| Compound | Method | 298 K reaction entropy at 1 bar [J/(mol K)] | Reaction zero-point energy change ΔE_ZPE [kJ mol⁻¹] |
|---|---|---|---|
| ligand redistribution BCl(CH₃)₂(g) + Al(CH₃)₃(g) → B(CH₃)₃(g) + Al(CH₃)₂Cl(g) | ωB97X-D3(BJ) | -5.7 | 3.6 |
| gas-phase protolysis TaH3Cp2 + CH3C(O)OH → TaH3(CH3C(O)O)Cp + CpH | ωB97X-D3(BJ) | 32.2 | -8.3 |
| the gas-phase protolysis RhH(CO)4 + HBr → RhBr(CO)4 + H2 | ωB97X-D3(BJ) | -24.3 | -8.6 |
| ligand redistribution GaH₂(CH₃)(g) + BH₃(g) → GaH₃(g) + BH₂CH₃(g) | ωB97X-D3(BJ) | -2.6 | 0.0 |
| the gas-phase protolysis SiHClI2 + HCl → SiCl2I2 + H2 | ωB97X-D3(BJ) | -33.7 | -9.4 |
| gas-phase oxidative addition WCp2 + N2H4 → W(NH2)2Cp2 | ωB97X-D3(BJ) | -185.2 | 6.2 |
| ligand redistribution WH₃Cl₂(g) + BH₃(g) → WH₄Cl(g) + BH₂Cl(g) | ωB97X-D3(BJ) | 18.4 | -0.7 |
| gas-phase abstraction MoH2(EtCp)2 + OH → MoH(EtCp)2 + H2O | ωB97X-D3(BJ) | 7.7 | 8.2 |